Calculated properties

reaction WClBr2(g) + e⁻ → WBr2⁺(g) + Cl⁻(g) + e⁻; B2GP-PLYP-D3(BJ)//ωB97X-D3(BJ) (remark: not checked against measurements); 0 K thermochemical threshold energy 8.74 eV
dissociation of adsorbed CH2C(O)CHCO into adsorbed CHC(O)CHCO and H on Co(0001); rev-vdW-DF2 (remark: not checked against measurements); reaction energy for separately adsorbed reactants and products 0.31 eV
a-SiOₓ with x = 1.5 and one extra Ca atom, Fermi level at mid-gap; DD-PBE0 on r2SCAN geometries (remark: not checked against measurements; the glass is a bond-switching model); minimum-energy charge state q 2 e
elementary step MoCl5* + B* ⟶ MoCl4* + BCl* on B-precovered Mo(110) at 23.2 B per nm², 1.12 nm² cell; RPBE//rev-vdW-DF2 (remark: an adsorbed state may be short-lived; the barrier may be too low, as DFT didn't follow the whole path; DFT didn't follow the whole path); activation energy of the reverse reaction from the separately adsorbed products 2.95 eV
dissociation of adsorbed BHBr2 into adsorbed BHBr and Br on W(110); RPBE//rev-vdW-DF2; intrinsic activation energy of the surface step, from the adsorbed reactant 0.08 eV; Ea,app (from the gas-phase reactant) -1.71 eV
(-111) facet of monoclinic ZrO2 hydroxylated to 4.5 bridging OH sites per nm², band of the bend of OH bonded to two Zr (the higher in wavenumber of 2 such; 6 modes per cell), 1.3 nm² cell; r2SCAN+rVV10 (remark: not checked against measurements); absolute IR intensity A per cell (E-field perpendicular to the surface) 84 km/mol
hydroxylated m-HfO2(-111) (2.3 terminal and 2.3 bridging OH nm⁻²) after exchange of 0.8 OH nm⁻² for Br, reaction OH(surface) + 1/2 Br2(g) → Br(surface) + 1/2 O2(g) + 1/2 H2(g), 1.31 nm² cell; RPBE//r2SCAN+rVV10 (remark: not checked against measurements); mean energy change of the reaction on going from zero to this coverage 1.58 eV
gas-phase dissociative ionization e⁻ + ZnEt(NEt2) → Zn(NEt2)⁺ + C2H5 + 2 e⁻; r2SCAN-D4//ωB97X-D3(BJ) (remark: not checked against measurements); 0 K thermochemical threshold energy 9.75 eV